Computed values

TiSi₂C₃ (P3m1, No. 156) / optB88-vdW / D(E) averaged from about 0.2 eV below to about 0.2 eV above E_F: 0.329 states/eV per atom